Compound & Space group & System & Method & Remark & Result \\
\hline
AsHgI$_{3}$Zn$_{2}$ & Pm & biaxially strained by +2.4% in the (010) plane, cell otherwise fixed & DFT-HSE06 & - & theoretical band gap 1.60 eV \\
Fr$_{2}$Na$_{6}$SeTe$_{3}$ & Fmm2 & - & DD-RSH-CAM & - & theoretical band gap 2.90 eV \\
C$_{4}$HfTa$_{3}$ & Pm$\bar{3}$m & - & PET-OMat-S (machine-learned potential) & - & lowest optical phonon at the zone centre (negative if imaginary) 146.9 cm⁻¹ \\
Br$_{6}$Rb$_{3}$Y & R$\bar{3}$ & - & DFT-PBEsol & without LO-TO splitting & top optical phonon 187 cm-1 \\
MnCr7 & I4/mmm & - & DFT-PBEsol & doubtful & bulk modulus 245 GPa \\
Al$_{4}$As$_{4}$InSb & I$\bar{4}$m2 & lattice parameters set to GaAl$_{4}$As$_{4}$Sb values & DFT-HSE06 & - & theoretical band gap 1.73 eV \\
MgO$_{6}$Sr$_{2}$Te & C2/m & - & r2SCAN+D3(BJ)-ATM & - & energy of formation -2.61 eV/atom \\
Al$_{5}$As$_{6}$In$_{2}$Sb & R3m & biaxially strained by -2.25% in the (0001) plane & DFT-PBEsol & without LO-TO splitting & top optical phonon 371 cm-1 \\
BaPbS$_{2}$ & Pm & - & DFT-PBEsol & doubtful & mean electronic relative permittivity 8.467; mean lattice thermal conductivity at 300 K 1.709 W/(m K); mean lattice thermal conductivity at 300 K with a single isotope of each element 1.714 W/(m K); long-wavelength refractive index (mean over directions) 2.910 \\
ZnCdP4 & Pc & - & BEEF-vdW & - & mean electron mass 0.59 m_e \\
Cs4AuAgAs2 & C2/m & - & DFT-r2SCAN & - & mean electron mass 0.41 m_e \\
AgAlSe$_{4}$Sn & I$\bar{4}$ & - & DFT-PBEsol & - & theoretical smallest direct gap 0.984 eV \\
Al$_{2}$F$_{6}$Pd & Fm$\bar{3}$m & - & DFT-PBEsol & - & theoretical band gap 0.00 eV \\
HfTiSSe3 & P3m1 & at 1.5 GPa & MS2 & - & density of states within about 0.2 eV of the Fermi level 0.099 states/eV per atom \\
BaFScSi & P4/nmm & biaxially strained by +0.75% in the (100) plane & MACE-MPA-0 (machine-learned potential) & - & lowest optical phonon at the zone centre (negative if imaginary) 58.33 cm⁻¹ \\
CIn$_{3}$N$_{3}$Si & Pm & - & PET-OMat-S (machine-learned potential) & - & volume 14.3 Å³/atom \\
ε-Cu$_{3}$Sn & Pmmn & +4.5% shear, axes [010] and [100] & DFT-r2SCAN & - & mean distance to the nearest neighbour 2.594 Å; shortest distance from Cu to its first shell of neighbours 2.571 Å \\
LiMg$_{2}$NTe & P4/mmm & - & PET-OMAD-S (machine-learned potential) & - & volume 15.7 Å³/atom \\
B5N2P2As & I-4m2 & at 7.5 GPa & PET-OMat-S (machine-learned potential) & - & lowest optical phonon at the zone centre (negative if imaginary) 168.8 cm⁻¹ \\
ScInAl2O6 & P-3m1 & at 8 GPa & rMS-RPBEl & - & theoretical smallest direct gap 3.599 eV \\
C$_{4}$TaVW$_{2}$ & R$\bar{3}$m & - & SG4 & - & density of states within about 0.2 eV of the Fermi level 0.464 states/eV per atom \\
S$_{2}$Sb$_{3}$ & R$\bar{3}$m & - & DFT (LDA) & - & volume 24.5 Å³/atom \\
Mg$_{4}$NiRh$_{3}$ & R$\bar{3}$m & - & DFT-PBEsol & - & energy of formation -0.33 eV/atom \\
Ag$_{4}$HfMg & Cmmm & P = 6 GPa & DFT-r2SCAN & - & lattice constant a 4.818 Å; lattice constant b 8.795 Å; lattice constant c 4.840 Å; density 10.27 g/cm³; mean distance to the nearest neighbour 2.819 Å; shortest distance from Hf to its first shell of neighbours 2.818 Å \\